Computed values

crystal & method & remark & thermochemical threshold E$_{th}$(0 K) [eV] \\
\hline
reaction ScCl$_{3}$(CO)(g) + e⁻ → ScCl$_{2}$(CO)(g) + Cl⁻(g) & B2GP-PLYP-D3(BJ)//ωB97X-D3(BJ) & not checked against measurements & 1.42 \\